Computed values

1. Mg3Ru2 [P4_132, no. 213], (001) surface, 3.4 Å film: DFT-PBEsol work function 3.91 eV
2. hexagonal molybdenum phosphide, (11-20) surface, 6.4 Å film: DFT-PBEsol work function 4.62 eV
3. orthorhombic PtSi [Pnma], (001) surface, 5.9 Å film: DFT-PBEsol work function 4.79 eV; vs experiment: PtSi (Pnma): work function 5.4 eV (300 K)
4. TiSi, (001) film, about 10 Å thick: AM05 work function 3.78 eV